Computed values

Calculations on a Sr atom occupying a Si lattice site (Sr_Si) in 3C-SiC (charge state +2, 2 unpaired electrons, free-carrier scattering neglected, defect concentration 1 × 10²⁰ cm⁻³) with HSE06 (partly with r²SCAN force constants) + T-matrix and Boltzmann transport (remark: the same calculation in r2SCAN missed its lab check on dopants that give free carriers; the defect's scattering is probably a little low; leaves out scattering by the defect's spin or reorientation; may not be converged in the phonon mesh; from a small supercell, whose images affect the defect strongly) yield a κ_ph at T = 200 K of 216 W m-1 K-1, a κ_ph at T = 400 K of 150 W m-1 K-1 and a κ_ph at T = 600 K of 115 W m-1 K-1.
With r²SCAN + T-matrix and Boltzmann transport, we obtain for a Ti atom occupying a Zn lattice site (Ti_Zn) in ZnInGaO4 [R3m] (ordered structure, charge state +2, phonon-carrier scattering neglected, defect concentration 1×10²⁰ cm⁻³, directionally averaged) (remark: this method missed its lab check on dopants that give free carriers; the defect's scattering is probably a little low; the real, disordered material conducts heat much less well) a κ_ph at T = 200 K of 35.2 W m-1 K-1, a κ_ph at T = 400 K of 15.5 W m-1 K-1 and a κ_ph at T = 600 K of 10.1 W m-1 K-1.
Calculations on substitutional Ta (Ta_Ge) in diamond-cubic Ge [Fd-3m] (charge state -1, 2 unpaired electrons, free-carrier scattering neglected, defect concentration 1 × 10²⁰ cm⁻³) with PBEsol (partly with r²SCAN force constants) + T-matrix and Boltzmann transport (remark: the same calculation in r2SCAN missed its lab check on dopants that give free carriers; leaves out scattering by the defect's spin or reorientation; from a small supercell, whose images affect the defect strongly; the host's gap nearly or wholly closes in this functional; sensitive to a small gap between the defect's levels) yield a κ_ph at T = 200 K of 36.3 W m-1 K-1, a κ_ph at T = 400 K of 21.0 W m-1 K-1 and a κ_ph at T = 600 K of 14.7 W m-1 K-1.
Calculations on a B atom occupying an O lattice site (B_O) in MgO [Fm-3m] (defect charge +3, off-center B resembling an interstitial next to a vacancy, scattering by free carriers excluded, 1e20 defects per cm³) with HSE06 (partly with r²SCAN force constants) + T-matrix and Boltzmann transport (remark: the same calculation in r2SCAN missed its lab check on dopants that give free carriers; the defect's scattering is probably a little low) yield a κ_ph at T = 200 K of 49.5 W m-1 K-1, a κ_ph at T = 400 K of 27.8 W m-1 K-1 and a κ_ph at T = 600 K of 19.3 W m-1 K-1.
Calculations on an interstitial Na atom (Na_i) in zinc blende GaAs (1×10²⁰ cm⁻³ of defects in the +1 charge state, neglecting phonon-carrier scattering) with HSE06 (partly with r²SCAN force constants) + T-matrix and Boltzmann transport (remark: the same calculation in r2SCAN missed its lab check on dopants that give free carriers; the defect's scattering is probably a little low) yield a κ_ph at T = 200 K of 50.7 W m-1 K-1, a κ_ph at T = 400 K of 26.0 W m-1 K-1 and a κ_ph at T = 600 K of 17.4 W m-1 K-1.
Calculations on a Ru atom occupying a B lattice site (Ru_B) in zinc blende BP (1×10²⁰ cm⁻³ of defects in the +1 charge state, neglecting phonon-carrier scattering) with PBEsol (partly with r²SCAN force constants) + T-matrix and Boltzmann transport (remark: the same calculation in r2SCAN missed its lab check on dopants that give free carriers; from a small supercell, whose images affect the defect strongly) yield a κ_ph at T = 200 K of 220 W m-1 K-1, a κ_ph at T = 400 K of 119 W m-1 K-1 and a κ_ph at T = 600 K of 87.3 W m-1 K-1.
Calculations on a N atom occupying an O lattice site (N_O) in monoclinic Ga2O3 (threefold-coordinated O site with two tetrahedral Ga neighbors, -1 charge state, free-carrier scattering neglected, defect concentration 1×10²⁰ cm⁻³, directionally averaged) with HSE06 (partly with r²SCAN force constants) + T-matrix and Boltzmann transport (remark: the same calculation in r2SCAN missed its lab check on dopants that give free carriers; the defect's scattering is probably a little low) yield a κ_ph at T = 200 K of 26.0 W m-1 K-1, a κ_ph at T = 400 K of 11.4 W m-1 K-1 and a κ_ph at T = 600 K of 7.42 W m-1 K-1.
Calculations on a F atom occupying a P lattice site (F_P) in zinc blende GaP [F-43m] (neutral, off-site F, vacancy–interstitial-like, defect concentration 1×10²⁰ cm⁻³) with r²SCAN + T-matrix and Boltzmann transport (remark: this method missed its lab check) yield a κ_ph at T = 200 K of 45.5 W m-1 K-1, a κ_ph at T = 400 K of 25.7 W m-1 K-1 and a κ_ph at T = 600 K of 18.8 W m-1 K-1.
Calculations on an interstitial Li atom (Li_i) in C [Fd-3m] (1×10²⁰ cm⁻³ of defects in the +1 charge state, neglecting phonon-carrier scattering) with PBEsol (partly with r²SCAN force constants) + T-matrix and Boltzmann transport (remark: the same calculation in r2SCAN missed its lab check on dopants that give free carriers; from a small supercell, whose images affect the defect strongly) yield a κ_ph at T = 200 K of 3030 W m-1 K-1, a κ_ph at T = 400 K of 904 W m-1 K-1 and a κ_ph at T = 600 K of 619 W m-1 K-1.
Calculations on an O atom occupying a N lattice site (O_N) in wurtzite AlN [P63mc] (charge state +1, free-carrier scattering neglected, defect concentration 1 × 10²⁰ cm⁻³, directionally averaged) with HSE06 (partly with r²SCAN force constants) + T-matrix and Boltzmann transport (remark: the same calculation in r2SCAN missed its lab check on dopants that give free carriers; the defect's scattering is probably a little low) yield a κ_ph at T = 200 K of 572 W m-1 K-1, a κ_ph at T = 400 K of 198 W m-1 K-1 and a κ_ph at T = 600 K of 120 W m-1 K-1.
With HSE06 (partly with r²SCAN force constants) + T-matrix and Boltzmann transport, we obtain for a F atom occupying a N lattice site (F_N) in BN [F-43m] (neutral charge state, defect density 1×10²⁰ cm⁻³) (remark: the same calculation in r2SCAN missed its lab check; from a small supercell, whose images affect the defect strongly; rough, as a distortion around the defect is nearly unstable) a κ_ph at T = 200 K of 461 W m-1 K-1, a κ_ph at T = 400 K of 310 W m-1 K-1 and a κ_ph at T = 600 K of 270 W m-1 K-1.
With r²SCAN + T-matrix and Boltzmann transport, we obtain for a Ru atom occupying an Al lattice site (Ru_Al) in alpha-Al2O3 [R-3c] (charge state -1, free-carrier scattering neglected, defect concentration 1 × 10²⁰ cm⁻³, directionally averaged) (remark: this method missed its lab check on dopants that give free carriers; the defect's scattering is probably a little low) a κ_ph at T = 200 K of 48.5 W m-1 K-1, a κ_ph at T = 400 K of 21.9 W m-1 K-1 and a κ_ph at T = 600 K of 14.9 W m-1 K-1.
With HSE06 (partly with r²SCAN force constants) + T-matrix and Boltzmann transport, we obtain for an interstitial F atom (F_i) in zinc blende GeSi [F-43m] (ordered model, q = -1, n_def = 1×10²⁰ cm⁻³, without phonon-carrier scattering) (remark: the same calculation in r2SCAN missed its lab check on dopants that give free carriers; the real, disordered material conducts heat much less well) a κ_ph at T = 200 K of 131 W m-1 K-1, a κ_ph at T = 400 K of 70.7 W m-1 K-1 and a κ_ph at T = 600 K of 49.6 W m-1 K-1.
Calculations on substitutional Br (Br_Si) in diamond cubic Si (1×10²⁰ cm⁻³ of defects in the +1 charge state, neglecting phonon-carrier scattering) with HSE06 (partly with r²SCAN force constants) + T-matrix and Boltzmann transport (remark: the same calculation in r2SCAN missed its lab check on dopants that give free carriers; rough, as its electronic state depends on the k-points) yield a κ_ph at T = 200 K of 87.9 W m-1 K-1, a κ_ph at T = 400 K of 51.9 W m-1 K-1 and a κ_ph at T = 600 K of 38.0 W m-1 K-1.
With HSE06 (partly with r²SCAN force constants) + T-matrix and Boltzmann transport, we obtain for a C atom occupying a Ga lattice site (C_Ga) in zinc blende GaSb [F-43m] (1×10²⁰ cm⁻³ of defects in the +1 charge state, neglecting phonon-carrier scattering) (remark: the same calculation in r2SCAN missed its lab check on dopants that give free carriers; the defect's scattering is probably a little low) a κ_ph at T = 200 K of 41.0 W m-1 K-1, a κ_ph at T = 400 K of 22.0 W m-1 K-1 and a κ_ph at T = 600 K of 14.7 W m-1 K-1.